First-principles data

Q: What does r²SCAN+rVV10 give for Ge substituting for Se (GeSe) in cadmoselite (cadmium(II) selenide)?
A: The shortest Ge–Se bond length, q = +4 is 2.56 angstrom, the off-centre displacement of the Ge atom at charge +4 is 2.19 angstrom, the shortest Ge–Cd bond length, q = +2 is 2.51 angstrom, the off-centre displacement of the Ge atom at charge +2 is 1.92 angstrom, the shortest Ge–Cd bond length, q = -1 is 2.52 angstrom and the off-centre displacement of the Ge atom at charge -1 is 0.09 angstrom.